Computed values

orthorhombic ordered W0.75Mo0.25Ge0.25Si1.75 (Amm2) was studied in DFT (PBE), where its unit-cell parameter a equals 3.242 Å, its b equals 6.485 Å and its c-axis lattice parameter equals 15.84 Å.
Within DFT (PBEsol), tetragonal LaNiBP (P4/nmm) is found to have a N(E) within ~0.2 eV of E_F of 0.346 states/eV per atom, a shear modulus (VRH average) of 49.43 GPa, an E_Hill of 129.8 GPa, a c11 of 210.4 GPa, a c12 of 98.32 GPa and a c13 of 49.86 GPa.
Within SevenNet-0 (machine-learned potential), orthorhombic BaSrTiPbO6 (Pmm2) is found to have a Debye temperature from elastic constants of 379.9 K.
Within DFT (PBE), defect chalcopyrite ZnGa2S4 (I-4) is found to have a unit-cell parameter a of 5.374 Å and a c-axis lattice parameter of 10.51 Å. Experiment gives it a = 5.274, c = 10.44 Å (defect chalcopyrite, 298 K, structure uncertain).
The (100) surface of WTaO4 (P-421m) (9.9 Å film) was studied in DFT (PBE), where its mean nearest-neighbour distance equals 1.964 Å, its geometric slab thickness excluding atomic radii equals 10.13 Å and its closest atom–atom distance equals 1.885 Å.
A (100) slab of platinum monosilicide (PtSi) (about 11 Å thick) was studied in PW91, where its N(E) within ~0.2 eV of E_F equals 0.277 states/eV per atom.
Within HSEsol, rhombohedral ordered AgAl0.75Ga0.25O2 (R-3m) is found to have a calculated band gap of 2.63 eV.
tetragonal Ta8B3C (P422) was studied in DFT (PBEsol) (remark: doubtful: the cell and its end members may not have kept one structure), where its ΔE_mix vs. I4/mcm Ta2B and I4/mcm Ta2C equals -4.263 meV atom⁻¹.
Within DFT (PBE), monoclinic WMoN (P2/m) is found to have an average volume per atom of 12.2 Å3/atom.
Silicon-site cobalt (next to 1 Si and 3 Sn) in trigonal Si3CSn2 (P3m1) (1 in 12) was studied in SevenNet-l3i5 (machine-learned potential), where its substitution energy equals 0.83 eV.
Within DFT (PBE), trigonal HfNb2 (P-3m1) is found to have a N(E) within ~0.4 eV of E_F of 1.456 states/eV per atom.
The (11-20) surface of InGaSb2 (P3m1) (8.9 Å film) was studied in DFT (PBEsol), where its conduction band minimum below the vacuum level equals 3.88 eV.
tetragonal ordered SrHf0.5Zr0.5O3 (P4/mbm) was studied in DFT (PBE), where its average volume per atom equals 14.1 Å3/atom.
Within PBE+D3(BJ), monoclinic ordered Mo0.25W0.75Te2 (Pm) is found to have a unit-cell parameter a of 6.285 Å, a b of 3.489 Å, a c-axis lattice parameter of 13.47 Å and a conventional unit cell angle β of 93.56 °.
Within PBE+D3(BJ), a sheet of InAlS3 (Cm) (2 layers) is found to have a m_h* (harmonic average over directions) of 0.517 mₑ.
orthorhombic InGaAlSb3 (Imm2) was studied in PET-MAD-S 1.6+D3(BJ) (machine-learned potential), where its average volume per atom equals 30.6 Å3/atom.
Within DFT-LDA, tetragonal Li4Cd2SnPd (P4/mmm) is found to have a N(E) within ~0.4 eV of E_F of 0.287 states/eV per atom.
Within DFT (PBE), a (11-20) slab of trigonal CoAgAl (P3m1) (5.6 Å film) is found to have a mean nearest-neighbour distance of 2.451 Å, a geometric slab thickness excluding atomic radii of 4.399 Å and a closest atom–atom distance of 2.312 Å.
HfSSe (P3m1) was studied in DFT (PBEsol), where its calculated band gap equals 0.45 eV.
A (001) slab of rock-salt titanium(IV) carbide (10.7 Å film) was studied in revPBE, where its N(E) within ~0.2 eV of E_F equals 0.157 states/eV per atom.
orthorhombic ordered Hf0.5Ti0.5VO4 (Immm) was studied in DFT (PBEsol), where its N(E) within ~0.4 eV of E_F equals 0.438 states/eV per atom, its degree of spin polarisation around E_F equals 95.02 % and its maximum site-projected spin moment equals 0.962 μB.
Within DFT (PBE), CoPdNi (P3m1) is found to have a N(E) within ~0.2 eV of E_F of 1.274 states/eV per atom, an average v_F of 2.916 10⁵ m/s, a degree of spin polarisation around E_F of -72.87 %, a shear modulus (VRH average) of 81.24 GPa, an E_Hill of 212.5 GPa and a c11 of 314.1 GPa.
Within MACE-MPA-0 (machine-learned potential), a neutral aluminum-on-scandium antisite defect (site 3 of 3) in orthorhombic ordered Sc0.875Al0.125N (Cmmm) (32-atom cell, from the pure elements) is found to have a formation energy of 2.36 eV.
A neutral Y vacancy in LiYGa4 (P-6m2) (36-atom cell, from the pure elements) was studied in DFT (PBE), where its formation energy equals 2.56 eV.